## NbNiP₂ (P6₃/mmc, #194)
DFT (PBEsol) results
elastic stiffness coefficient c33: 386.0 GPa
elastic stiffness coefficient c44: 148.0 GPa
polycrystalline Poisson's ratio ν (Hill average): 0.265
aggregate compressional wave velocity V_P: 7.304 km/s
aggregate shear-wave velocity V_S: 4.131 km/s
Debye temperature from elastic constants: 571.5 K

## TiCuAl (P4/nmm)
DFT (PBEsol) results
elastic stiffness coefficient c33: 174.5 GPa
elastic stiffness coefficient c44: 87.83 GPa
orientationally averaged unscreened plasma frequency: 3.975 eV
ω_p (basal plane): 4.152 eV
direction-averaged ρλ: 13.51 10⁻¹⁶ Ω m²
(ρλ)_ab: 11.73 10⁻¹⁶ Ω m²

## IrNbW₂ (P4₂/mmc, #131)
DFT (PBEsol) results
elastic stiffness coefficient c33: 549.1 GPa
elastic stiffness coefficient c44: 92.30 GPa
polycrystalline Poisson's ratio ν (Hill average): 0.312
aggregate compressional wave velocity V_P: 5.255 km/s
aggregate shear-wave velocity V_S: 2.745 km/s
Debye temperature from elastic constants: 364.8 K

## AlN₂Ti (I4₁/amd, #141)
DFT (PBEsol) results
elastic stiffness coefficient c33: 538.0 GPa
elastic stiffness coefficient c44: 210.9 GPa
polycrystalline Poisson's ratio ν (Hill average): 0.206
aggregate compressional wave velocity V_P: 10.65 km/s
aggregate shear-wave velocity V_S: 6.477 km/s
Debye temperature from elastic constants: 1029 K

## BaO₈S₂Zn (R-3, #148)
DFT (PBEsol) results
elastic stiffness coefficient c33: 68.68 GPa
elastic stiffness coefficient c44: 34.11 GPa
polycrystalline Poisson's ratio ν (Hill average): 0.269
aggregate compressional wave velocity V_P: 4.831 km/s
aggregate shear-wave velocity V_S: 2.717 km/s
Debye temperature from elastic constants: 387.4 K

## CMoNNb (P-6m2, #187)
DFT (PBEsol) results
elastic stiffness coefficient c33: 777.5 GPa
elastic stiffness coefficient c44: 265.3 GPa
polycrystalline Poisson's ratio ν (Hill average): 0.233
aggregate compressional wave velocity V_P: 8.649 km/s
aggregate shear-wave velocity V_S: 5.105 km/s
Debye temperature from elastic constants: 768.7 K

## TiNiIn (P-62m)
DFT (PBEsol) results
elastic stiffness coefficient c33: 145.5 GPa
elastic stiffness coefficient c44: 90.94 GPa
Γ-point frequency of the computational cell's topmost phonon branch: 256.1 cm⁻¹
polycrystalline Poisson's ratio ν (Hill average): 0.336
aggregate compressional wave velocity V_P: 5.138 km/s
aggregate shear-wave velocity V_S: 2.551 km/s

## Hf2TaSe4Te2 (P3m1)
rVV10 results
elastic stiffness coefficient c33: 45.48 GPa
elastic stiffness coefficient c44: 12.57 GPa
polycrystalline Poisson's ratio ν (Hill average): 0.242

## AgCl₆Ta (R-3, #148)
DFT (PBEsol) results
elastic stiffness coefficient c33: 39.95 GPa
elastic stiffness coefficient c44: 9.72 GPa
polycrystalline Poisson's ratio ν (Hill average): 0.270
aggregate compressional wave velocity V_P: 2.637 km/s
aggregate shear-wave velocity V_S: 1.480 km/s
Debye temperature from elastic constants: 169.7 K

## BLaRh₂Ru (P4/mmm, #123)
DFT (PBEsol) results
elastic stiffness coefficient c33: 355.3 GPa
elastic stiffness coefficient c44: 76.98 GPa
orientationally averaged unscreened plasma frequency: 4.610 eV
ω_p (basal plane): 4.351 eV
Drude plasma energy ħω_p along the c axis: 5.089 eV
direction-averaged ρλ: 10.72 10⁻¹⁶ Ω m²

## GaNaO₄Si (I-4, #82)
DFT (PBEsol) results
elastic stiffness coefficient c33: 59.00 GPa
elastic stiffness coefficient c44: 36.39 GPa
polycrystalline Poisson's ratio ν (Hill average): 0.281
aggregate compressional wave velocity V_P: 5.232 km/s
aggregate shear-wave velocity V_S: 2.885 km/s
Debye temperature from elastic constants: 401.1 K

## HfSiZr (P4/nmm, #129)
HISS results
elastic stiffness coefficient c33: 322.1 GPa
elastic stiffness coefficient c44: 89.37 GPa
polycrystalline Poisson's ratio ν (Hill average): 0.281

## GePV (P4/nmm, #129)
HSE06 hybrid DFT results
elastic stiffness coefficient c33: 429.5 GPa
elastic stiffness coefficient c44: 102.7 GPa
polycrystalline Poisson's ratio ν (Hill average): 0.197
aggregate compressional wave velocity V_P: 7.411 km/s
aggregate shear-wave velocity V_S: 4.553 km/s
Debye temperature from elastic constants: 622.6 K

## F₆RhTl (R-3, #148)
HSE06 hybrid DFT results
elastic stiffness coefficient c33: 73.88 GPa
elastic stiffness coefficient c44: 39.72 GPa
polycrystalline Poisson's ratio ν (Hill average): 0.202
aggregate compressional wave velocity V_P: 3.105 km/s
aggregate shear-wave velocity V_S: 1.898 km/s
Debye temperature from elastic constants: 257.6 K

## InLiO₂ (P3m1, #156)
DFT (PBEsol) results
elastic stiffness coefficient c33: 165.7 GPa
elastic stiffness coefficient c44: 19.41 GPa
polycrystalline Poisson's ratio ν (Hill average): 0.331
aggregate compressional wave velocity V_P: 5.415 km/s
aggregate shear-wave velocity V_S: 2.723 km/s
Debye temperature from elastic constants: 399.4 K

## HfRuTiZn (I4/mmm, #139)
HISS results
elastic stiffness coefficient c33: 224.3 GPa
elastic stiffness coefficient c44: 98.54 GPa
polycrystalline Poisson's ratio ν (Hill average): 0.264
aggregate compressional wave velocity V_P: 5.416 km/s
aggregate shear-wave velocity V_S: 3.066 km/s
Debye temperature from elastic constants: 402.4 K

## PbSi₅Sn₂ (P-42m, #111)
DFT (PBEsol) results
elastic stiffness coefficient c33: 100.7 GPa
elastic stiffness coefficient c44: 48.09 GPa
polycrystalline Poisson's ratio ν (Hill average): 0.250
aggregate compressional wave velocity V_P: 4.925 km/s
aggregate shear-wave velocity V_S: 2.842 km/s
Debye temperature from elastic constants: 319.0 K

## In₃Zr₄ (P6/mmm, #191)
HSE03 results
elastic stiffness coefficient c33: 198.5 GPa
elastic stiffness coefficient c44: 72.57 GPa
polycrystalline Poisson's ratio ν (Hill average): 0.204
aggregate compressional wave velocity V_P: 5.196 km/s
aggregate shear-wave velocity V_S: 3.167 km/s
Debye temperature from elastic constants: 371.1 K

## Br₂Cl₄HfK₂ (I4/m, #87)
DFT (PBEsol) results
elastic stiffness coefficient c33: 21.70 GPa
elastic stiffness coefficient c44: 6.27 GPa
polycrystalline Poisson's ratio ν (Hill average): 0.279
aggregate compressional wave velocity V_P: 2.287 km/s
aggregate shear-wave velocity V_S: 1.267 km/s
Debye temperature from elastic constants: 136.4 K

## CsCuC2 (P4/mmm)
rev-vdW-DF2 results
elastic stiffness coefficient c33: 270.7 GPa
elastic stiffness coefficient c44: 0.96 GPa
polycrystalline Poisson's ratio ν (Hill average): 0.304

## Ga₂Na₅ (R-3m, #166)
DFT (PBEsol) results
elastic stiffness coefficient c33: 38.55 GPa
elastic stiffness coefficient c44: 2.16 GPa
polycrystalline Poisson's ratio ν (Hill average): 0.337

## Sc₃Si₅ (P-62m, #189)
HSE06 hybrid DFT results
elastic stiffness coefficient c33: 190.3 GPa
elastic stiffness coefficient c44: 89.30 GPa
polycrystalline Poisson's ratio ν (Hill average): 0.189
aggregate compressional wave velocity V_P: 7.922 km/s
aggregate shear-wave velocity V_S: 4.905 km/s
Debye temperature from elastic constants: 631.0 K

## AgY₄Zn (P4/mmm, #123)
DFT (PBEsol) results
elastic stiffness coefficient c33: 80.05 GPa
elastic stiffness coefficient c44: 38.90 GPa
polycrystalline Poisson's ratio ν (Hill average): 0.282
aggregate compressional wave velocity V_P: 4.006 km/s
aggregate shear-wave velocity V_S: 2.208 km/s
Debye temperature from elastic constants: 248.7 K

## CsGaAsH (P3m1)
DFT (PBEsol) results
elastic stiffness coefficient c33: 43.87 GPa
elastic stiffness coefficient c44: 23.44 GPa
polycrystalline Poisson's ratio ν (Hill average): 0.240
aggregate compressional wave velocity V_P: 3.598 km/s
aggregate shear-wave velocity V_S: 2.105 km/s
Debye temperature from elastic constants: 241.7 K